DFT results

- sodium hafnium oxide Na<sub>2</sub>HfO<sub>3</sub> in #15: r2SCAN meta-GGA crystallographic density D<sub>x</sub> 5.124 g cm⁻³, mean nearest-neighbor separation 2.079 Å, a 10.06 Å, lattice parameter b 6.635 Å, length of lattice vector c 5.864 Å, ∠(a, c) of the conventional cell 115.6 deg